Computed values

| crystal | space group | method | bulk modulus [GPa] |
|---|---|---|---|
| BaAl2Te4 | No. 125 | r²SCAN+rVV10 | 26 |